DFT results

We ran DFT (r2SCAN) on SrY2Ru (P4/mmm) and found that its resistivity times mean free path along worst axis is 408 ×10⁻¹⁶ Ω m².
We ran r2SCAN+rVV10 on BaSrNiIr (R3m) and found that its resistivity times mean free path along worst axis is 83.9 ×10⁻¹⁶ Ω m².
We ran r2SCAN+rVV10 on Ba2MgPt (P3m1) and found that its resistivity times mean free path along worst axis is 247 ×10⁻¹⁶ Ω m² and its spin polarisation of current is 39 %.
We ran DFT (r2SCAN) on La4GaN2 (Cmcm) and found that its resistivity times mean free path along worst axis is 60.8 ×10⁻¹⁶ Ω m².
When La2Y2Ge2N (I4/mmm) is calculated with DFT (r2SCAN), the resistivity times mean free path along worst axis is 478 ×10⁻¹⁶ Ω m².
We ran DFT (r2SCAN) on ordered LaGe0.5Si0.5 (C2/m) and found that its resistivity times mean free path along worst axis is 31.3 ×10⁻¹⁶ Ω m².
When Sr4Ca5Mg2 (P2/m) is calculated with DFT (r2SCAN), the resistivity times mean free path along worst axis is 83.8 ×10⁻¹⁶ Ω m².
When Sr2RhN (P4/mmm) is calculated with r2SCAN+rVV10, the resistivity times mean free path along worst axis is 69.8 ×10⁻¹⁶ Ω m².
When La6CP2 (P2_1/c) is calculated with r2SCAN+rVV10, the resistivity times mean free path along worst axis is 83.3 ×10⁻¹⁶ Ω m².
We ran DFT (r2SCAN) on Ba2Ag (Pnma) and found that its resistivity times mean free path along worst axis is 50.6 ×10⁻¹⁶ Ω m².
When Ca6Ga2Ge (Immm) is calculated with DFT (r2SCAN), the resistivity times mean free path along worst axis is 148 ×10⁻¹⁶ Ω m².
We ran DFT (r2SCAN) on Sc4MgC2Se (P-6m2) and found that its resistivity times mean free path along worst axis is 914 ×10⁻¹⁶ Ω m².
We ran DFT (r2SCAN) on Sr8Ag2Ge (Cm) and found that its resistivity times mean free path along worst axis is 228 ×10⁻¹⁶ Ω m².
We ran DFT (r2SCAN) on La2ZnAl2 (C2/m) and found that its resistivity times mean free path along worst axis is 42.5 ×10⁻¹⁶ Ω m².
When Y3CTe (Cmcm) is calculated with DFT (r2SCAN), the resistivity times mean free path along worst axis is 64.3 ×10⁻¹⁶ Ω m².
We ran r2SCAN+U on Bi2MnTeO8 (C2/m) and found that its resistivity times mean free path along worst axis is 290 ×10⁻¹⁶ Ω m².